First-principles data

- P substituting for Mo at the (103)[010] symmetric tilt grain boundary in C11b MoSi2, substituting on the most compressed Mo site, one solute atom per 0.99 nm²: r2SCAN (remark: not checked against measurements) segregation energy from a substitutional site in bulk MoSi2 (negative if bound) -0.87 eV